crystal; case; functional; remark; trap energy above the o-Hf0.5Zr0.5O2 valence band maximum, +2/0 transition [eV]
an O vacancy near the interface of orthorhombic Hf0.5Zr0.5O2(100) on amorphous SiO2; 4.6 Å into the amorphous SiO2 from interface 2, at a site bonded to 2 Si; DFT-r2SCAN; "one site in one model; not converged with the cell's size; the same calculation in HSE06 missed its lab check"; 1.34